ScSiO [R$\bar{3}$m, #166] | optB88-vdW | ΔE$_f$ -2.3 eV atom⁻¹
Hf7Mo [P4/mmm] | DFT-r2SCAN | D(E) averaged from about 0.2 eV below to about 0.2 eV above E$_F$ 1.540 states/eV per atom
Sc2CuGe3 [P-6m2] | N12 | D(E) averaged from about 0.2 eV below to about 0.2 eV above E$_F$ 0.431 states/eV per atom
Bi3SbSeTe5 [R3m], +3% biaxial strain in the (0001) plane | GFN1-xTB (tight binding) | ΔE vs. the undeformed cell 10.10 meV atom⁻¹ | average in-plane stress (tensile positive) 1.813 GPa
B$_2$Al$_5$P$_7$ [R3m, #160] | DFT-r2SCAN (remark: doubtful) | average electron effective mass 0.42 m0
infinite-layer LaNiO$_2$ | DFT-PBEsol (remark: doubtful) | mean atomic volume 13 Å3/atom
FeCoNi$_{14}$ [Amm2, #38] | EAM (force field) | bulk elastic modulus 164 GPa
YLu$_2$Au$_3$ [P4/mmm, #123] | SevenNet-l3i5 (machine-learned potential) | mean atomic volume 23 Å3/atom
Cd$_2$Zn$_4$S$_5$Te [P3, #143], (0001) in-plane biaxial strain of -1.5% | evGW0@r²SCAN | calculated band gap 3.0 eV
NaBeAs [P63/mmc] | DFT-PBEsol | total (electronic + ionic) dielectric constant 12
Ti$_3$VAl$_2$N$_2$ [P$\bar{3}$m1, #164], 0% unlike-species pairs, P$\bar{3}$m1 ordering | DFT-PBEsol | mean atomic volume 13 Å3/atom
BaZrHf$_2$O$_7$ [C2, #5], using the BaZrTi$_2$O$_7$ cell parameters | AM05 (remark: doubtful) | hole eff. mass (directional harmonic avg.) 2.259 m0
NaSnF2Br [P21/m], on the lattice of NaSnF2Cl | DFT-HSE06 | average electron effective mass 0.65 m0
CrCo2Ni9 [P4/mmm] | MACE-MPA-0 (machine-learned potential) | mean atomic volume 11 Å3/atom
C$_5$H$_3$Cl$_2$HgI$_2$Bi [C2/c, #15] | rVV10 | ΔE$_f$ 0.0 eV atom⁻¹
CaAl$_2$P$_2$ [P6$_3$/mmc, #194] | DFT-r2SCAN | θ$_D$^el 550.7 K
α-B$_2$O$_3$, initial structure: P31 | PBEsol+D3(BJ) | ΔE$_f$ -2.5 eV atom⁻¹; vs experiment: formation enthalpy = -1273.5 kJ/mol (hexagonal, 298 K)
Mo2Se3Te [Pm] | r²SCAN+D3(BJ) | mean atomic volume 22 Å3/atom
Ga2S2Te [R-3m], -3% biaxial strain in the (0001) plane | TM | D(E) averaged from about 0.2 eV below to about 0.2 eV above E$_F$ 0.244 states/eV per atom
CdHg$_4$Se$_3$STe [C222$_1$, #20] | PET-MAD-S 1.6 (machine-learned potential) | ΔE$_f$ -0.3 eV atom⁻¹
Ge$_3$H$_{12}$AlN [R3m, #160] | rVV10 | C$_{44}$ 5.26 GPa
V$_2$Mn [I4/mmm, #139] | DFT-r2SCAN | mean atomic volume 12 Å3/atom
Fe$_2$Mo [P6$_3$/mmc, #194], (11$\bar{2}$0) in-plane biaxial strain of -0.75% | DFT-PBEsol | magnetic moment 0.4 μB per atom
NpP [P6$_3$/mmc, #194] | DFT-PBEsol | lattice parameter a 4.032 angstrom | c lattice constant 6.036 angstrom | mass density 10.48 g/cm^3 | average nearest-neighbour interatomic distance 2.774 angstrom